Crystal & Symmetry & Case & experiment & Functional & Remark & Computed minimum vertical band gap [eV] \\
\hline
Bi2 S3 Sb2 Te3 & C2/m & - & - & PBE+D3(BJ) & doubtful: the gap is so narrow that the bands may be crossed or inverted & 0.133 \\
antifluorite Na$_2$O & - & (111) surface, d$_{slab}$ = 16.0 Å & - & HSE06@PBE & - & 3.052 \\
O2 Sn1 & P3$_1$21 & (0001) surface, d$_{slab}$ = 6.3 Å & O2 Sn1 (P42/mnm): band gap 3.6 eV (n-type) & HSE06@PBE & - & 2.941 \\
zinc-blende GaP & F-43m & (110) surface, 21.1 Å film & bulk GaP (F-43m): smallest direct gap 2.74 eV (approximate) & PBE+D3 & - & 1.706 \\
matlockite-type BaFI & P4/nmm & (100) surface, d$_{slab}$ = 9.2 Å & - & HSE06@PBE & - & 4.587 \\
ordered WSe$_{1.5}$Te$_{0.5}$ & C2/m & - & - & HSE06@PBE & - & 1.531 \\
Al2GeSiO7 & Cm & - & - & r2SCAN+D3(BJ)-ATM & - & 4.598 \\
Be1 Cd1 Hg1 Se3 & P3m1 & (11-20) surface, d$_{slab}$ = 4.1 Å & - & r2SCAN & - & 2.350 \\
wurtzite CdSe & P6$_3$mc & (10-10) surface, d$_{slab}$ = 3.7 Å & bulk CdSe (P63mc): band gap 1.74 eV (300 K) & HSE06@PBE & - & 2.543 \\
I1 Li1 & - & slab cut parallel to the (110) plane, thickness of about 11 Å, with substitution of the outermost I by Br & - & HSE06@PBE & - & 4.108 \\
V2MoO8 & Cm & sheet, 1 layer & - & rVV10 & - & 1.694 \\
B1 LiH & - & (001) surface, d$_{slab}$ = 10.1 Å & - & r2SCAN & - & 3.368 \\